{"compound": "amorphous ternary oxide containing indium and gallium in a mole ratio of 2 to 1", "system": "In atom (with a share of the trapped electrons; neighbours O at 2.08, 2.11, 2.50 and 2.56 Å; nearest metal In at 2.97 Å; 1.64 Å from the defect) at an O vacancy (charge 0; the missing O was bonded to 4 In; nearest metals In at 1.6 Å, In at 2.2 Å, In at 2.2 Å, In at 2.6 Å and In at 3.6 Å)", "method": "HSE06 ΔSCF on r²SCAN geometries", "remark": "not checked against measurements; a learned potential made the glass", "In 3d core-level binding energy shift relative to the In average in the defect-free film [eV]": -0.29}
{"compound": "the reaction SiHCl3* → SiHCl2* + Cl* on Si-terminated IrSi(011) (axes b < a < c) precovered with 19.1 Ir per nm²", "system": "1.57 nm² cell", "method": "harmonic transition-state theory on rev-vdW-DF2", "remark": "this method missed its lab check on clean surfaces' barriers; the surface itself rearranges; it may split as it lands; the saddle is mainly another motion than the bond's breaking", "log10 kf(200 °C) in s⁻¹": 9.8, "log10 kf(300 °C) in s⁻¹": 10.2, "log10 kf(400 °C) in s⁻¹": 10.5}
{"compound": "defect complex of Fe_Ga and H near the interface of amorphous SiO₂ on amorphous InGaZnO₄", "system": "at a depth of 2.6 Å in amorphous InGaZnO₄ from interface 1", "method": "TASK", "remark": "one site in one model; shallow levels aren't counted", "stable charge q between the valence and conduction band edges of a-InGaZnO₄ [e]": 1}
{"compound": "clean Al(111) surface", "system": "surface Al atom (bonded to 9 Al, and to W of the adsorbate; level with the adsorbate-free surface's top heavy atom; one of 2 alike) beside the adsorbed product of the step WCl5 → WCl4* + Cl*, surface coverage 0.91 nm⁻²", "method": "PBEsol ΔSCF on r²SCAN+rVV10 geometries", "remark": "its lab check passed, but had no case like this; the product may have lower forms", "Al 2p3/2 binding energy (referenced to the Fermi level, calibrated to one measured line) [eV]": 72.51, "Al 2p3/2 binding energy shift relative to the substrate peak [eV]": -0.13}
{"compound": "AlP (F-43m) with Mg replacing 3.12% of the Al atoms (7.6×10²⁰ cm⁻³)", "system": "regularly spaced neutral dopants, constrained to the pristine r2SCAN cell, no SO coupling", "method": "LAK on r²SCAN geometries", "remark": "not checked against measurements", "folding-corrected band slope dE/dk at the Fermi surface relative to the undoped band's": 0.92, "unfolded spectral weight at the Fermi level [%]": 77, "Mg band character at EF [%]": 1.4, "projected weight of the undoped band on the atom to be replaced, at the Fermi surface [%]": 0.5}
{"compound": "α-cristobalite SiO2(101) with 4.9 NH2 per nm²", "system": "etch step (*O)3SiF + HF(g) + NH3(g) → (*O)2SiF2 + *OH + NH3(g) (HF breaking the Si-O back bond, with NH3 as the proton's relay), 1.63 nm² cell", "method": "HSE06-D3(BJ)//r²SCAN+rVV10", "remark": "not checked against measurements; a better way to the gas may need less; the surface is metastable, as it has a lower form", "E_des of the gaseous product [eV]": 0.38}
{"compound": "o-phase Hf₀.₅Zr₀.₅O₂(100) on an amorphous SiO₂ layer", "system": "O atom (bonded to 1 Si at 1.58 Å and 1 Hf at 2.06 Å with an angle of 98°; 5.4 Å from the defect's centre; 0.6 Å into the amorphous SiO2 from the interface) at an O vacancy with added H (charge -1; 0.3 Å into the amorphous SiO2 from the interface) in a stack", "method": "r²SCAN ΔSCF on HSE06 geometries", "remark": "atoms' shifts narrowly missed their lab check; one small model of the interface; the alloy is an ordered stand-in; atoms move off their sites", "change in the same atom's O 1s binding energy on introducing the defect [eV]": -0.18}
{"compound": "β-Ga2O3", "space_group": "C2/m", "system": "Ca on Ga's site next to Li on Ga's site, charge -1, on the Ga site with 4 O at 1.84 to 1.87 Å and the Ga site with 6 O at 1.94 to 2.07 Å, atom: O with 1 O at 1.50 Å, 1 Li at 1.92 Å, 1 Ga at 2.01 Å and 1 Ca at 2.36 Å, 1.9 Å from the defect", "method": "r2SCAN", "O Bader charge q (ground state) [e]": -0.73, "Δq_Bader(O) relative to the pristine bulk [e]": 0.57}
{"compound": "beta-silicon nitride", "space_group": "P6₃/m, #176", "system": "silicon–silicon defect pair (Si(N)–Si(N)), charge -2, on the N site with 3 Si at 1.73 to 1.74 Å, atom: Si with 3 Si at 2.15 to 2.20 Å, part of the defect", "method": "HSE06 ΔSCF on r²SCAN geometries", "remark": "such values missed their lab check; the frozen core may make Si's shifts 10 to 20% too large", "ΔBE(Si 2p) vs. defect-free bulk [eV]": -5.65}
{"compound": "V_Al near the interfaces of SiO₂ on polar-terminated Al₀.₂₅Ga₀.₇₅N", "system": "5.9 Å from interface 1 toward the Al₀.₂₅Ga₀.₇₅N bulk, metal-polar (0001) Al₀.₂₅Ga₀.₇₅N/SiO₂ boundary, bonds to 4 N", "method": "HSE06", "remark": "one site in one model; not converged with the cell's size; an unsure charge correction; this method missed its lab check", "-1/-2 trap level above the Al₀.₂₅Ga₀.₇₅N valence band edge [eV]": 1.65, "depth of the (-1/-2) level below the Al₀.₂₅Ga₀.₇₅N conduction band minimum [eV]": 2.07, "Et − Ev (-1/-2), a-SiO₂ [eV]": 2.54, "E_CBM(a-SiO₂) − ε(-1/-2) [eV]": 4.93, "-2/-3 trap level above the Al₀.₂₅Ga₀.₇₅N valence band edge [eV]": 2.15, "depth of the (-2/-3) level below the Al₀.₂₅Ga₀.₇₅N conduction band minimum [eV]": 1.57}
{"compound": "reaction MoO2(acac)2* → MoO2(acac)* + acac* on Mo(110) precovered with 24.0 B per nm²", "system": "1.75 nm² cell, acac: acetylacetonate", "method": "optB88-vdW//rev-vdW-DF2", "remark": "the same calculation in rev-vdW-DF2 missed its lab check on clean surfaces' barriers; the search may have missed a lower arrangement of the layer; the saddle is mainly another motion than the bond's breaking", "ETS − E(gas-phase reactant) [eV]": -1.95}
{"compound": "an extra Rh atom in amorphous TiSi2O6", "system": "Fermi level at mid-gap", "method": "HSE06 on r²SCAN geometries", "remark": "not checked against measurements; a learned potential made the glass", "lowest-energy charge state [e]": 1}
{"compound": "4H-SiC", "space_group": "P63mc", "system": "F on C's site, 4H polytype, hexagonal (h) C site, charge +3", "method": "HSE06 (partly with r²SCAN force constants) + T-matrix", "remark": "not checked against measurements; the defect's scattering is probably a little low; a charged defect's resonance can depend on the cell's size; rough, as a distortion around the defect is nearly unstable", "lowest-lying phonon scattering resonance frequency, phase-shift derived, sharp or broad [THz]": 3.6}
{"compound": "antipolar Pbca phase of Hf₀.₅Zr₀.₅O₂ with Ba substituted on 6.25% of the cation sites and 3.12% of the O sites vacant for charge compensation", "system": "polar-phase (001) in-plane lattice, ε∥ = 0%, this phase in its lowest-energy epitaxial orientation, single quasirandom Hf₁₅Zr₁₅Ba₂O₆₂ supercell", "method": "HSE06 on r²SCAN+rVV10 geometries", "remark": "not checked against measurements", "highest occupied electronic level measured from that of the polar Pca2_1 film, with energies lined up at the anions [eV]": -0.12, "ΔEC relative to the polar Pca21 film (aligned at the anions) [eV]": 0.06}
{"compound": "F atom at the Cu/Ta₂N coincidence interface with Cu(111) parallel to Ta-terminated trigonal Ta₂N(0001)", "system": "1 solute per 0.72 nm², 13:9 surface unit cell match, twist angle 13.9°, Ta₂N strain -1.2% and -1.2%", "method": "RPBE", "remark": "the same calculation in r2SCAN missed its lab check; an idealized interface, with no sites tried inside the Ta2N; the conductor would break within itself first", "change in ideal work of separation per segregant atom, Rice-Wang thermodynamic model, segregant on the Cu fracture surface (negative if embrittling) [eV]": -1.21}
{"compound": "iridium oxide", "space_group": "P4₂/mnm, #136", "system": "vacancy-mediated migration of bismuth, substitutional on the Ir site, paired with V_Ir", "method": "RPBE on r²SCAN geometries", "remark": "the same calculation in r2SCAN missed its lab check", "diffusion activation energy at constant vacancy concentration [eV]": 3.69}